Simulation summary

formula  space group  system  method  remark  result  measured
molybdenum monophosphide  I4_1md  on the lattice of TaP  LAK  -  D(E) averaged from about 0.2 eV below to about 0.2 eV above EF 0.596 states/eV per atom; average Fermi velocity 4.018 10⁵ m/s  -
ordered W0.6Mo0.4N  Amm2  -  PBEsol  -  D(E) averaged from about 0.2 eV below to about 0.2 eV above EF 0.510 states/eV per atom  -
ordered Si2.5Ge0.5C2  P3m1  -  PBEsol  -  D(E) averaged from about 0.2 eV below to about 0.2 eV above EF 0.186 states/eV per atom  -
FePt2CuO4  C2/m  +3% biaxial strain in the (010) plane, other dimensions held  PBE  -  D(E) averaged from about 0.2 eV below to about 0.2 eV above EF 0.616 states/eV per atom; spin polarisation near the Fermi level -17.66 %; maximum atom-resolved spin moment 1.585 Bohr magnetons; average in-plane stress (σxx + σyy)/2 (tensile > 0) 12.23 GPa  -
ordered Sn0.25Ge0.75  P6_3mc  +3% uniaxial strain along [0001], other dimensions held  SCAN  -  D(E) averaged from about 0.2 eV below to about 0.2 eV above EF 0.060 states/eV per atom  -
cubic antiperovskite ZnNi3N  -  on the lattice of Mn3ZnN  BLYP  -  D(E) averaged from about 0.2 eV below to about 0.2 eV above EF 0.834 states/eV per atom; maximum atom-resolved spin moment 0.000 Bohr magnetons  -
titanium monosilicide  Cmmm  -  WC  -  D(E) averaged from about 0.2 eV below to about 0.2 eV above EF 0.593 states/eV per atom  -
ordered Sn0.25Si0.25Ge0.5  R3m  -1% biaxial strain in the (0001) plane  r2SCAN  -  D(E) averaged from about 0.2 eV below to about 0.2 eV above EF 0.035 states/eV per atom  -
FeRuBi2O6  C2/m  at 4.5 GPa  r2SCAN+rVV10  -  D(E) averaged from about 0.2 eV below to about 0.2 eV above EF 0.306 states/eV per atom; spin polarisation near the Fermi level -83.23 %; maximum atom-resolved spin moment 3.985 Bohr magnetons  -
NbTiZr2N4  Pmmm  -  AM05  -  D(E) averaged from about 0.2 eV below to about 0.2 eV above EF 0.388 states/eV per atom  -
ordered NiGe0.25Si0.75  R3  +2.4% uniaxial strain along [1-100]  WC  -  D(E) averaged from about 0.2 eV below to about 0.2 eV above EF 0.338 states/eV per atom  -
GePbCSn  P-4m2  -  PBEsol  -  D(E) averaged from about 0.2 eV below to about 0.2 eV above EF 0.218 states/eV per atom  -
γ-TiAl  P4/mmm  -  r2SCAN  -  D(E) averaged from about 0.2 eV below to about 0.2 eV above EF 0.781 states/eV per atom; average Fermi velocity 4.154 10⁵ m/s; Hill-averaged shear modulus GH 78.50 GPa; modulus of elasticity (Hill average) 193.8 GPa; elastic stiffness coefficient c11 213.2 GPa; elastic stiffness coefficient c12 66.62 GPa  TiAl (L1_0 (gamma), P4/mmm): Young's modulus 176.9 GPa (polycrystal, 298 K, single-phase, composition off-stoichiometric, as extruded, tensile test); TiAl (γ, P4/mmm): shear modulus 75.7 GPa (298 K)
SnPdCuAu  P3m1  -  PBE  -  D(E) averaged from about 0.2 eV below to about 0.2 eV above EF 0.434 states/eV per atom; average Fermi velocity 7.183 10⁵ m/s  -
NbTaC  P3m1  +4.5% biaxial strain in the (10-10) plane  rSCAN  doubtful: the k-mesh, or the interpolation on it, may be too coarse  D(E) averaged from about 0.2 eV below to about 0.2 eV above EF 0.280 states/eV per atom  -
Sn2Ag5Li  Pm  -  LAK  -  D(E) averaged from about 0.2 eV below to about 0.2 eV above EF 0.238 states/eV per atom  -